Calculated properties

When Pd4Zn2CdSn (P4/mmm) is calculated with GAM, the E_f is -0.56 eV/atom.
We ran CHGNet 0.3.0 (machine-learned potential) on D022 VNi3 (I4/mmm) and found that its lowest ω_opt(Γ) (< 0 if imaginary) is 128.1 cm^-1.
We ran hybrid DFT (HSE06) on WRuCu2 (I-4m2) and found that its E_f is 0.23 eV/atom.
When Mg2Zn2SSe3 (P3m1) (+2% uniaxial strain along [11-20], other dimensions held) is calculated with DFT (r2SCAN), the total (electronic + ionic) dielectric constant is 8.5.
When Cd3PI3 (Pm) is calculated with hybrid DFT (HSE06), the calculated direct gap E_g,dir is 2.283 eV.
We ran BEEF-vdW on NiSc2S4 (C2/m) (remark: not the ground state) and found that its atomic volume is 20.2 Å³ per atom.
When Au2InZn3 (P-4m2) is calculated with hybrid DFT (HSE06), the atomic volume is 20.0 Å³ per atom.
When Al2CO (R-3m) (+3% biaxial strain in the (11-20) plane) is calculated with vdW-DF, the atomic volume is 10.9 Å³ per atom.
When In6PSb3As2 (C2) is calculated with DFT (r2SCAN), the atomic volume is 31.2 Å³ per atom.
When Zn2SnSiN4 (I-4) (+2% biaxial strain in the (001) plane, other dimensions held) is calculated with DFT (r2SCAN), the total (electronic + ionic) dielectric constant is 11.4.
When CuGeSb (P213) is calculated with WC, the N(E) within ~0.4 eV of E_F is 0.484 states/eV per atom.
We ran vdW-DF-C09 on PbCO2Cl (C2/m) (+2% biaxial strain in the (010) plane) and found that its atomic volume is 16.5 Å³ per atom.